First-principles data

We ran EAM (force field) on WNiCuAl intermetallic (space group F-43m) (remark: without LO-TO splitting) and found that its highest phonon wavenumber at q = 0 (without LO–TO splitting) is 275 cm^-1.

When Co5In3 (space group Im-3m) is calculated with r²SCAN, the magnetic moment per atom is 0.80 μB per atom.

When Sc2Cu2GeSn (space group P3m1) is calculated with GGA-PBEsol, the calculated band gap is 0.00 eV.

We ran revTPSS on BaMg6Al2 intermetallic (space group P4/mmm) and found that its formation energy is -0.06 eV/atom.

When the potassium bismuth tin oxide KBiSn2O6 (space group P4mm) is calculated with TPSS (remark: doubtful: it includes the strain energy of another functional's geometry), the formation energy is -1.56 eV/atom.

We ran GGA-PBEsol on InAl2BP4 (space group P3m1) and found that its lowest q = 0 optical phonon frequency ν_opt (minus sign if imaginary) is 52.44 cm^-1, its orientation-averaged phonon thermal conductivity at room temperature is 5.758 W/(m K), its lattice thermal conductivity perpendicular to the c axis at room temperature is 6.054 W/(m K), its lattice thermal conductivity in the c direction at room temperature is 5.167 W/(m K) and its directionally averaged lattice thermal conductivity at room temperature without isotope scattering is 5.764 W/(m K).

When TaVPd2Al2 intermetallic (space group P-4m2) is calculated with HSE, the calculated band gap is 0.18 eV.

We ran HSE03 on In2GeS (space group R-3m) and found that its bulk modulus B_0 is 59 GPa.

When Zr2TiGeO8 (space group C222) is calculated with vdW-DF, the calculated band gap is 2.81 eV.

When RhPdZnGa (space group P4mm) is calculated with HSE, the average DOS within approximately ±0.2 eV of the Fermi level is 0.222 states/eV per atom and the Fermi-surface average of v_F is 8.093 10⁵ m/s.

We ran HSE06+D3(BJ) on NbMoS3Se (space group P3m1) and found that its calculated band gap is 0.00 eV.

When the zirconium platinum aluminum silicide Zr3PtAl3Si2 (space group P-62m) is calculated with vdW-DF3-opt1, the average DOS within approximately ±0.2 eV of the Fermi level is 0.848 states/eV per atom.

We ran r²SCAN on BaSbSi (space group P-6m2) and found that its (ρλ)_ab is 14.80 10⁻¹⁶ Ω m² and its ρ × λ parallel to the c axis is 33.50 10⁻¹⁶ Ω m².

When the potassium lutetium fluoride KLu2F7 (space group Cmmm) is calculated with r²SCAN, the CBM effective mass is 0.58 m0.

We ran GGA-PBEsol on BeZn5S4Te2 (space group P3m1) and found that its mean atomic volume is 21.0 Å³ per atom.

When BaIn2Ga2 (space group I4/mmm) is calculated with AM05, the mean atomic volume is 25.5 Å³ per atom.

When HgZn4SeTe4 (space group Cm) (+1.5% biaxial strain in (001), no Poisson relaxation) is calculated with HSE, the calculated minimum direct band gap is 1.250 eV, the energy difference ΔE with respect to the unstrained lattice is 4.200 meV per atom and the half-trace of the in-plane stress tensor (compression negative) is 1.501 GPa.

We ran WC on MgPb3SeTe3 (space group R3m) (remark: doubtful: it includes the strain energy of another functional's geometry) and found that its formation energy is -0.36 eV/atom.

When Sc3InO (space group Pm-3m) is calculated with GGA-PBEsol, the VRH Poisson's ratio is 0.233, the isotropic aggregate V_P is 6.228 km s⁻¹, the polycrystalline transverse sound velocity is 3.676 km s⁻¹ and the elastic Debye temperature θ_D is 472.0 K.

We ran r²SCAN on EuOCl (space group R-3m) (remark: without LO-TO splitting) and found that its highest phonon wavenumber at q = 0 (without LO–TO splitting) is 440 cm^-1.

When Ti2Mo intermetallic (space group Fmmm) is calculated with GGA-PBEsol, the average DOS within approximately ±0.2 eV of the Fermi level is 1.350 states/eV per atom, the Fermi-surface average of v_F is 2.782 10⁵ m/s, the direction-averaged Drude plasma frequency is 4.886 eV and the direction-averaged resistivity scaling figure of merit (ρ_0λ) is 7.374 10⁻¹⁶ Ω m².

When Ca2AuBi (space group Fm-3m) is calculated with r²SCAN (remark: without LO-TO splitting), the highest phonon wavenumber at q = 0 (without LO–TO splitting) is 172 cm^-1.

We ran r²SCAN on In3Ga2P3Sb2 (space group R3m) (+2% uniaxial deformation along [1-100]) (remark: without LO-TO splitting) and found that its highest phonon wavenumber at q = 0 (without LO–TO splitting) is 352 cm^-1.

When the aluminum sulfide AlS (space group R-3m) is calculated with r²SCAN+rVV10, the theoretical density is 2.246 g/cm^3, the mean nearest-neighbour (NN) spacing is 2.310 Å, the lattice parameter along the a axis is 3.570 Å, the c-axis length is 23.73 Å and the mean bond length between the Al site and its 4 nearest neighbours is 2.378 Å.